Relaxed structures from a DFT study of cyclo[CH2CHCHCHCHCHCHCH] adsorbed on Al/Cu-terminated η2-CuAl(001) (axes b < c < a)

They can include metastable forms and reference structures, such as a clean host or a free molecule. Learned potentials proposed many of the starting structures, and made any amorphous part.

A slab (Al60C8Cu55H9), relaxed in rev-vdW-DF2 with the first 80 atoms held:
132
Lattice="11.861 0 0 -5.7262 10.3872 0 0 0 27.5" pbc="T T F"
Al 3.222 1.439 6
Cu 5.719 1.651 6.026
Al -0.295 3.516 6
Cu 2.202 3.728 6.026
Al 8.048 5.594 6
Cu -1.315 5.806 6.026
Al 4.531 7.671 6
Cu 7.028 7.883 6.026
Al 1.013 9.749 6
Cu 3.511 9.961 6.026
Al 8.217 1.863 6.053
Al 4.699 3.94 6.053
Al 1.182 6.018 6.053
Al -2.335 8.095 6.053
Al 6.008 10.173 6.053
Cu 1.074 1.818 7.314
Cu 9.417 3.895 7.314
Cu 5.9 5.973 7.314
Cu 2.382 8.05 7.314
Cu -1.135 10.128 7.314
Cu 10.333 1.429 7.399
Cu 6.815 3.507 7.399
Cu 3.298 5.584 7.399
Cu -0.219 7.662 7.399
Cu -3.737 9.739 7.399
Al 5.745 1.694 8.638
Al 2.228 3.772 8.638
Al -1.29 5.849 8.638
Al 7.054 7.926 8.638
Al 3.536 10.004 8.638
Al 2.954 0.985 8.86
Al -0.563 3.063 8.86
Al 7.78 5.14 8.86
Al 4.263 7.217 8.86
Al 0.745 9.295 8.86
Al 0.163 0.276 9.083
Al 8.507 2.353 9.083
Al 4.989 4.431 9.083
Al 1.472 6.508 9.083
Al -2.046 8.586 9.083
Cu 7.436 0.541 10.321
Cu 3.919 2.618 10.321
Cu 0.401 4.696 10.321
Cu -3.116 6.773 10.321
Cu 5.227 8.851 10.321
Cu 4.834 0.152 10.406
Cu 1.317 2.229 10.406
Cu -2.201 4.307 10.406
Cu 6.143 6.384 10.406
Cu 2.625 8.462 10.406
Al 9.552 0.107 11.668
Cu 0.189 0.319 11.694
Al 2.686 0.531 11.72
Al 6.035 2.185 11.668
Cu 8.532 2.397 11.694
Al -0.832 2.608 11.72
Al 2.517 4.262 11.668
Cu 5.015 4.474 11.694
Al 7.512 4.686 11.72
Al -1 6.34 11.668
Cu 1.497 6.551 11.694
Al 3.995 6.763 11.72
Al -4.518 8.417 11.668
Cu -2.02 8.629 11.694
Al 0.477 8.841 11.72
Cu 7.404 0.486 12.982
Cu 3.886 2.564 12.982
Cu 0.369 4.641 12.982
Cu -3.148 6.718 12.982
Cu 5.195 8.796 12.982
Cu 4.802 0.097 13.067
Cu 1.284 2.175 13.067
Cu -2.233 4.252 13.067
Cu 6.111 6.33 13.067
Cu 2.593 8.407 13.067
Al 0.214 0.362 14.305
Al 8.557 2.44 14.305
Al 5.04 4.517 14.305
Al 1.523 6.595 14.305
Al -1.995 8.672 14.305
Al -1.254 5.918 14.527
Al 7.097 8.002 14.516
Al 3.573 10.074 14.518
Al 5.78 1.736 14.572
Al 2.252 3.837 14.554
Al -0.562 3.117 14.722
Al 7.795 5.188 14.727
Al 4.292 7.257 14.744
Al 0.803 9.323 14.735
Al 2.979 1.036 14.782
Cu 10.24 1.293 16.041
Cu 6.714 3.396 16.039
Cu 4.151 3.037 16.13
Cu 3.26 5.425 16.078
Cu -0.293 7.526 16.053
Cu -3.824 9.592 16.066
Cu 7.678 0.992 16.173
Cu 0.672 5.13 16.156
Cu -2.85 7.222 16.171
Cu 5.479 9.288 16.16
Al 0.602 1.047 17.046
Al 8.908 3.056 17.114
Al 1.889 7.193 17.133
Al -1.577 9.378 17.056
Cu -0.479 3.226 17.199
Cu 7.888 5.283 17.2
Cu 4.347 7.35 17.232
Al 6.773 7.455 17.227
Cu 0.838 9.472 17.226
Cu 3.032 1.151 17.304
Al -1.5 5.472 17.303
Al 3.298 9.615 17.287
Al 2.051 3.521 17.507
Al 5.333 4.938 17.529
Al 5.608 1.493 17.55
C 5.364 1.925 19.546
C 2.259 3.503 19.607
C 5.388 4.62 19.566
C 3.971 1.478 19.723
C 2.745 2.113 19.727
H 6.197 5.331 19.804
H 3.882 0.402 19.917
H 1.914 1.422 19.909
H 1.195 3.506 19.88
H 6.01 1.14 19.981
H 6.958 3.251 19.963
C 2.855 4.772 20.015
C 4.133 5.244 20.007
C 5.86 3.262 20.095
H 2.096 5.505 20.314
H 4.227 6.297 20.3
H 5.691 3.26 21.193

A slab (Al60C8Cu55H9), relaxed in rev-vdW-DF2 with the first 80 atoms held:
132
Lattice="11.861 0 0 -5.7262 10.3872 0 0 0 27.5" pbc="T T F"
Al 3.222 1.439 6
Cu 5.719 1.651 6.026
Al -0.295 3.516 6
Cu 2.202 3.728 6.026
Al 8.048 5.594 6
Cu -1.315 5.806 6.026
Al 4.531 7.671 6
Cu 7.028 7.883 6.026
Al 1.013 9.749 6
Cu 3.511 9.961 6.026
Al 8.217 1.863 6.053
Al 4.699 3.94 6.053
Al 1.182 6.018 6.053
Al -2.335 8.095 6.053
Al 6.008 10.173 6.053
Cu 1.074 1.818 7.314
Cu 9.417 3.895 7.314
Cu 5.9 5.973 7.314
Cu 2.382 8.05 7.314
Cu -1.135 10.128 7.314
Cu 10.333 1.429 7.399
Cu 6.815 3.507 7.399
Cu 3.298 5.584 7.399
Cu -0.219 7.662 7.399
Cu -3.737 9.739 7.399
Al 5.745 1.694 8.638
Al 2.228 3.772 8.638
Al -1.29 5.849 8.638
Al 7.054 7.926 8.638
Al 3.536 10.004 8.638
Al 2.954 0.985 8.86
Al -0.563 3.063 8.86
Al 7.78 5.14 8.86
Al 4.263 7.217 8.86
Al 0.745 9.295 8.86
Al 0.163 0.276 9.083
Al 8.507 2.353 9.083
Al 4.989 4.431 9.083
Al 1.472 6.508 9.083
Al -2.046 8.586 9.083
Cu 7.436 0.541 10.321
Cu 3.919 2.618 10.321
Cu 0.401 4.696 10.321
Cu -3.116 6.773 10.321
Cu 5.227 8.851 10.321
Cu 4.834 0.152 10.406
Cu 1.317 2.229 10.406
Cu -2.201 4.307 10.406
Cu 6.143 6.384 10.406
Cu 2.625 8.462 10.406
Al 9.552 0.107 11.668
Cu 0.189 0.319 11.694
Al 2.686 0.531 11.72
Al 6.035 2.185 11.668
Cu 8.532 2.397 11.694
Al -0.832 2.608 11.72
Al 2.517 4.262 11.668
Cu 5.015 4.474 11.694
Al 7.512 4.686 11.72
Al -1 6.34 11.668
Cu 1.497 6.551 11.694
Al 3.995 6.763 11.72
Al -4.518 8.417 11.668
Cu -2.02 8.629 11.694
Al 0.477 8.841 11.72
Cu 7.404 0.486 12.982
Cu 3.886 2.564 12.982
Cu 0.369 4.641 12.982
Cu -3.148 6.718 12.982
Cu 5.195 8.796 12.982
Cu 4.802 0.097 13.067
Cu 1.284 2.175 13.067
Cu -2.233 4.252 13.067
Cu 6.111 6.33 13.067
Cu 2.593 8.407 13.067
Al 0.214 0.362 14.305
Al 8.557 2.44 14.305
Al 5.04 4.517 14.305
Al 1.523 6.595 14.305
Al -1.995 8.672 14.305
Al 5.78 1.769 14.532
Al 2.266 3.844 14.526
Al -1.249 5.915 14.542
Al 7.096 7.99 14.523
Al 3.567 10.047 14.565
Al 2.965 1.048 14.736
Al -0.537 3.116 14.744
Al 7.81 5.186 14.746
Al 4.31 7.247 14.731
Al 0.781 9.36 14.828
Cu 10.228 1.318 16.046
Cu -3.817 9.601 16.046
Cu 6.765 3.359 16.067
Cu 3.217 5.448 16.062
Cu -0.289 7.527 16.09
Cu 7.676 0.946 16.16
Cu 4.194 3.071 16.181
Cu 0.659 5.139 16.187
Cu -2.849 7.208 16.177
Cu 5.481 9.305 16.161
Al -1.578 9.377 17.009
Al 0.593 1 17.077
Al 5.427 5.161 17.089
Al 1.946 7.295 17.064
Cu 3.067 1.158 17.224
Cu -0.487 3.206 17.243
Cu 7.876 5.28 17.246
Cu 4.367 7.396 17.219
Al 2 3.386 17.303
Al -1.552 5.403 17.287
Al 6.833 7.553 17.302
Al 5.578 1.433 17.439
Al 8.842 2.921 17.413
Cu 0.879 9.461 17.46
Al 3.415 9.761 17.51
C 9.439 1.297 19.646
H 10.464 1.682 19.615
C 3.618 10.267 19.578
C 5.9 0.039 19.711
C 5.992 1.478 19.703
C 8.483 2.338 19.651
C 7.061 2.397 19.746
C 1.11 9.395 19.727
H -0.869 10.091 19.715
H 6.71 3.43 19.844
H 4.601 9.816 19.781
H 5.025 1.949 19.919
H 8.94 3.317 19.855
H 0.649 8.411 19.868
H 2.889 8.412 20.282
C 2.523 9.451 20.26
H 2.458 9.778 21.319

A slab (Al60C8Cu55H9), relaxed in rev-vdW-DF2 with the first 80 atoms held:
132
Lattice="11.861 0 0 -5.7262 10.3872 0 0 0 27.5" pbc="T T F"
Al 3.222 1.439 6
Cu 5.719 1.651 6.026
Al -0.295 3.516 6
Cu 2.202 3.728 6.026
Al 8.048 5.594 6
Cu -1.315 5.806 6.026
Al 4.531 7.671 6
Cu 7.028 7.883 6.026
Al 1.013 9.749 6
Cu 3.511 9.961 6.026
Al 8.217 1.863 6.053
Al 4.699 3.94 6.053
Al 1.182 6.018 6.053
Al -2.335 8.095 6.053
Al 6.008 10.173 6.053
Cu 1.074 1.818 7.314
Cu 9.417 3.895 7.314
Cu 5.9 5.973 7.314
Cu 2.382 8.05 7.314
Cu -1.135 10.128 7.314
Cu 10.333 1.429 7.399
Cu 6.815 3.507 7.399
Cu 3.298 5.584 7.399
Cu -0.219 7.662 7.399
Cu -3.737 9.739 7.399
Al 5.745 1.694 8.638
Al 2.228 3.772 8.638
Al -1.29 5.849 8.638
Al 7.054 7.926 8.638
Al 3.536 10.004 8.638
Al 2.954 0.985 8.86
Al -0.563 3.063 8.86
Al 7.78 5.14 8.86
Al 4.263 7.217 8.86
Al 0.745 9.295 8.86
Al 0.163 0.276 9.083
Al 8.507 2.353 9.083
Al 4.989 4.431 9.083
Al 1.472 6.508 9.083
Al -2.046 8.586 9.083
Cu 7.436 0.541 10.321
Cu 3.919 2.618 10.321
Cu 0.401 4.696 10.321
Cu -3.116 6.773 10.321
Cu 5.227 8.851 10.321
Cu 4.834 0.152 10.406
Cu 1.317 2.229 10.406
Cu -2.201 4.307 10.406
Cu 6.143 6.384 10.406
Cu 2.625 8.462 10.406
Al 9.552 0.107 11.668
Cu 0.189 0.319 11.694
Al 2.686 0.531 11.72
Al 6.035 2.185 11.668
Cu 8.532 2.397 11.694
Al -0.832 2.608 11.72
Al 2.517 4.262 11.668
Cu 5.015 4.474 11.694
Al 7.512 4.686 11.72
Al -1 6.34 11.668
Cu 1.497 6.551 11.694
Al 3.995 6.763 11.72
Al -4.518 8.417 11.668
Cu -2.02 8.629 11.694
Al 0.477 8.841 11.72
Cu 7.404 0.486 12.982
Cu 3.886 2.564 12.982
Cu 0.369 4.641 12.982
Cu -3.148 6.718 12.982
Cu 5.195 8.796 12.982
Cu 4.802 0.097 13.067
Cu 1.284 2.175 13.067
Cu -2.233 4.252 13.067
Cu 6.111 6.33 13.067
Cu 2.593 8.407 13.067
Al 0.214 0.362 14.305
Al 8.557 2.44 14.305
Al 5.04 4.517 14.305
Al 1.523 6.595 14.305
Al -1.995 8.672 14.305
Al 5.785 1.771 14.526
Al 2.265 3.843 14.52
Al -1.237 5.91 14.529
Al 3.571 10.07 14.527
Al 7.071 7.977 14.573
Al 2.988 1.03 14.747
Al -0.51 3.103 14.743
Al 4.258 7.263 14.715
Al 0.759 9.345 14.734
Al 7.82 5.205 14.835
Cu 10.257 1.292 16.049
Cu -0.328 7.543 16.048
Cu 6.732 3.373 16.075
Cu 3.211 5.438 16.056
Cu -2.881 7.207 16.122
Cu 5.5 9.283 16.15
Cu -3.776 9.587 16.067
Cu 7.696 0.988 16.168
Cu 4.176 3.057 16.174
Cu 0.646 5.149 16.189
Al 0.581 0.969 17.12
Al 8.955 3.12 17.062
Al 5.449 5.207 17.073
Al 1.884 7.229 17.088
Cu 3.043 1.112 17.243
Cu -0.48 3.238 17.239
Cu 4.347 7.381 17.182
Cu 0.843 9.443 17.212
Al 5.475 1.237 17.252
Al 1.988 3.375 17.291
Al 3.327 9.63 17.303
Cu 7.878 5.326 17.414
Al -1.486 5.577 17.435
Al 6.885 7.665 17.533
Al -1.69 9.128 17.49
C 8.343 5.66 19.476
C -2.079 5.944 19.581
C -1.352 7.134 19.642
C 6.951 7.933 19.581
C -1.643 8.544 19.604
H -0.271 6.956 19.708
H 8.173 4.625 19.806
H -1.464 5.062 19.815
H 5.889 8.12 19.805
H -0.727 9.098 19.849
C -4.157 9.137 19.904
C -2.81 9.363 19.928
H -4.766 10.027 20.106
H 3.204 0.005 20.168
C 7.337 6.571 20.177
H 6.403 5.991 20.256
H 7.694 6.736 21.216

A slab (Al60C8Cu55H9), relaxed in rev-vdW-DF2 with the first 80 atoms held:
132
Lattice="11.861 0 0 -5.7262 10.3872 0 0 0 27.5" pbc="T T F"
Al 3.222 1.439 6
Cu 5.719 1.651 6.026
Al -0.295 3.516 6
Cu 2.202 3.728 6.026
Al 8.048 5.594 6
Cu -1.315 5.806 6.026
Al 4.531 7.671 6
Cu 7.028 7.883 6.026
Al 1.013 9.749 6
Cu 3.511 9.961 6.026
Al 8.217 1.863 6.053
Al 4.699 3.94 6.053
Al 1.182 6.018 6.053
Al -2.335 8.095 6.053
Al 6.008 10.173 6.053
Cu 1.074 1.818 7.314
Cu 9.417 3.895 7.314
Cu 5.9 5.973 7.314
Cu 2.382 8.05 7.314
Cu -1.135 10.128 7.314
Cu 10.333 1.429 7.399
Cu 6.815 3.507 7.399
Cu 3.298 5.584 7.399
Cu -0.219 7.662 7.399
Cu -3.737 9.739 7.399
Al 5.745 1.694 8.638
Al 2.228 3.772 8.638
Al -1.29 5.849 8.638
Al 7.054 7.926 8.638
Al 3.536 10.004 8.638
Al 2.954 0.985 8.86
Al -0.563 3.063 8.86
Al 7.78 5.14 8.86
Al 4.263 7.217 8.86
Al 0.745 9.295 8.86
Al 0.163 0.276 9.083
Al 8.507 2.353 9.083
Al 4.989 4.431 9.083
Al 1.472 6.508 9.083
Al -2.046 8.586 9.083
Cu 7.436 0.541 10.321
Cu 3.919 2.618 10.321
Cu 0.401 4.696 10.321
Cu -3.116 6.773 10.321
Cu 5.227 8.851 10.321
Cu 4.834 0.152 10.406
Cu 1.317 2.229 10.406
Cu -2.201 4.307 10.406
Cu 6.143 6.384 10.406
Cu 2.625 8.462 10.406
Al 9.552 0.107 11.668
Cu 0.189 0.319 11.694
Al 2.686 0.531 11.72
Al 6.035 2.185 11.668
Cu 8.532 2.397 11.694
Al -0.832 2.608 11.72
Al 2.517 4.262 11.668
Cu 5.015 4.474 11.694
Al 7.512 4.686 11.72
Al -1 6.34 11.668
Cu 1.497 6.551 11.694
Al 3.995 6.763 11.72
Al -4.518 8.417 11.668
Cu -2.02 8.629 11.694
Al 0.477 8.841 11.72
Cu 7.404 0.486 12.982
Cu 3.886 2.564 12.982
Cu 0.369 4.641 12.982
Cu -3.148 6.718 12.982
Cu 5.195 8.796 12.982
Cu 4.802 0.097 13.067
Cu 1.284 2.175 13.067
Cu -2.233 4.252 13.067
Cu 6.111 6.33 13.067
Cu 2.593 8.407 13.067
Al 0.214 0.362 14.305
Al 8.557 2.44 14.305
Al 5.04 4.517 14.305
Al 1.523 6.595 14.305
Al -1.995 8.672 14.305
Al -1.248 5.916 14.532
Al 7.096 7.995 14.529
Al 3.578 10.072 14.528
Al 5.773 1.743 14.574
Al 2.259 3.83 14.555
Al 2.969 1.023 14.722
Al -0.551 3.128 14.748
Al 7.801 5.189 14.744
Al 4.293 7.258 14.733
Al 0.8 9.325 14.737
Cu 10.257 1.3 16.054
Cu 6.715 3.393 16.077
Cu 3.253 5.434 16.068
Cu -0.296 7.528 16.057
Cu -3.816 9.599 16.071
Cu 7.686 1 16.175
Cu 4.172 3.038 16.167
Cu 0.694 5.135 16.197
Cu -2.849 7.219 16.183
Cu 5.492 9.297 16.168
Al 0.609 1.041 17.079
Al 8.946 3.08 17.098
Al 1.906 7.241 17.084
Al -1.573 9.37 17.073
Cu 3.045 1.148 17.213
Cu -0.437 3.233 17.249
Cu 7.876 5.289 17.236
Cu 4.355 7.374 17.215
Cu 0.846 9.481 17.227
Al -1.5 5.469 17.311
Al 6.786 7.474 17.255
Al 3.312 9.636 17.306
Al 5.326 5.001 17.441
Al 5.59 1.455 17.546
Al 2.088 3.478 17.496
C 5.816 1.949 19.648
C 5.096 4.544 19.57
H 3.369 5.727 19.606
C 2.601 3.792 19.73
C 3.696 4.682 19.668
H 6.771 1.427 19.803
H 7.009 3.69 19.763
H 5.582 5.503 19.812
H 1.649 4.319 19.879
C 4.729 1.109 20.025
C 2.479 2.389 19.996
C 5.979 3.406 20.04
H 5.018 0.057 20.138
C 3.346 1.297 20.141
H 1.431 2.108 20.147
H 2.811 0.372 20.378
H 5.953 3.428 21.151

A slab (Al60C8Cu55H9), relaxed in rev-vdW-DF2 with the first 80 atoms held:
132
Lattice="11.861 0 0 -5.7262 10.3872 0 0 0 27.5" pbc="T T F"
Al 3.222 1.439 6
Cu 5.719 1.651 6.026
Al -0.295 3.516 6
Cu 2.202 3.728 6.026
Al 8.048 5.594 6
Cu -1.315 5.806 6.026
Al 4.531 7.671 6
Cu 7.028 7.883 6.026
Al 1.013 9.749 6
Cu 3.511 9.961 6.026
Al 8.217 1.863 6.053
Al 4.699 3.94 6.053
Al 1.182 6.018 6.053
Al -2.335 8.095 6.053
Al 6.008 10.173 6.053
Cu 1.074 1.818 7.314
Cu 9.417 3.895 7.314
Cu 5.9 5.973 7.314
Cu 2.382 8.05 7.314
Cu -1.135 10.128 7.314
Cu 10.333 1.429 7.399
Cu 6.815 3.507 7.399
Cu 3.298 5.584 7.399
Cu -0.219 7.662 7.399
Cu -3.737 9.739 7.399
Al 5.745 1.694 8.638
Al 2.228 3.772 8.638
Al -1.29 5.849 8.638
Al 7.054 7.926 8.638
Al 3.536 10.004 8.638
Al 2.954 0.985 8.86
Al -0.563 3.063 8.86
Al 7.78 5.14 8.86
Al 4.263 7.217 8.86
Al 0.745 9.295 8.86
Al 0.163 0.276 9.083
Al 8.507 2.353 9.083
Al 4.989 4.431 9.083
Al 1.472 6.508 9.083
Al -2.046 8.586 9.083
Cu 7.436 0.541 10.321
Cu 3.919 2.618 10.321
Cu 0.401 4.696 10.321
Cu -3.116 6.773 10.321
Cu 5.227 8.851 10.321
Cu 4.834 0.152 10.406
Cu 1.317 2.229 10.406
Cu -2.201 4.307 10.406
Cu 6.143 6.384 10.406
Cu 2.625 8.462 10.406
Al 9.552 0.107 11.668
Cu 0.189 0.319 11.694
Al 2.686 0.531 11.72
Al 6.035 2.185 11.668
Cu 8.532 2.397 11.694
Al -0.832 2.608 11.72
Al 2.517 4.262 11.668
Cu 5.015 4.474 11.694
Al 7.512 4.686 11.72
Al -1 6.34 11.668
Cu 1.497 6.551 11.694
Al 3.995 6.763 11.72
Al -4.518 8.417 11.668
Cu -2.02 8.629 11.694
Al 0.477 8.841 11.72
Cu 7.404 0.486 12.982
Cu 3.886 2.564 12.982
Cu 0.369 4.641 12.982
Cu -3.148 6.718 12.982
Cu 5.195 8.796 12.982
Cu 4.802 0.097 13.067
Cu 1.284 2.175 13.067
Cu -2.233 4.252 13.067
Cu 6.111 6.33 13.067
Cu 2.593 8.407 13.067
Al 0.214 0.362 14.305
Al 8.557 2.44 14.305
Al 5.04 4.517 14.305
Al 1.523 6.595 14.305
Al -1.995 8.672 14.305
Al 2.24 3.846 14.542
Al -1.245 5.927 14.526
Al 7.094 7.995 14.532
Al 3.579 10.072 14.523
Al 5.787 1.704 14.588
Al -0.561 3.131 14.744
Al 7.808 5.198 14.727
Al 0.807 9.32 14.747
Al 2.97 1.032 14.79
Al 4.295 7.258 14.755
Cu 4.157 3.001 16.039
Cu 6.728 3.4 15.99
Cu 10.253 1.288 16.053
Cu 3.255 5.416 16.087
Cu -0.303 7.535 16.069
Cu -3.812 9.588 16.069
Cu 7.681 0.999 16.182
Cu 0.687 5.143 16.193
Cu -2.852 7.219 16.189
Cu 5.49 9.274 16.181
Al 0.631 1.052 17.017
Al 8.938 3.074 17.079
Al 1.901 7.233 17.098
Al -1.583 9.381 17.101
Cu -0.423 3.223 17.237
Cu 7.867 5.272 17.213
Cu 0.834 9.496 17.247
Cu 3.059 1.158 17.338
Al -1.506 5.457 17.298
Cu 4.354 7.33 17.257
Al 6.78 7.449 17.271
Al 3.307 9.62 17.298
Al 2.108 3.479 17.472
Al 5.326 4.919 17.468
Al 5.578 1.49 17.619
H 6.956 2.846 19.168
C 5.891 2.578 19.319
C 2.717 1.606 19.4
C 5.146 3.907 19.355
H 1.675 1.269 19.499
C 2.7 3.094 19.582
C 3.751 4.015 19.644
H 5.696 4.692 19.911
H 3.431 5.025 19.935
H 1.775 3.47 20.041
C 3.545 0.655 20.16
H -2.705 10.086 20.295
C 5.824 1.78 20.637
C 4.778 0.706 20.714
H 6.799 1.283 20.777
H -0.651 10.2 21.273
H 5.731 2.476 21.497
